DFT results

## gas-phase reaction TeF2 + H2O → TeF(OH) + HF
r2SCAN-D4//PBE0-D3(BJ) results
remark: not checked against measurements
ΔH_rxn at 298 K: 4.6 kJ/mol

## gas-phase reaction SiCl(CH3)3 → SiCl(CH2)(CH3)2 + H
r2SCAN+rVV10//PBE0-D3(BJ) results
remark: not checked against measurements
ΔrH(298 K): 406.8 kJ/mol

## gas-phase abstraction pathway from Al(CH₃)₃ + Cl to Al(CH₂)(CH₃)₂ + HCl
PBE0-D3(BJ)//ωB97X-D3(BJ) results
ΔrH(298 K): -23.7 kJ/mol

## the gas-phase reaction Te(NiPr2)2 → Te(NHiPr)(NiPr2) + propene
CCSD(T)//PBE0-D3(BJ) results
remark: not checked against measurements
ΔH_rxn at 298 K: 61.3 kJ/mol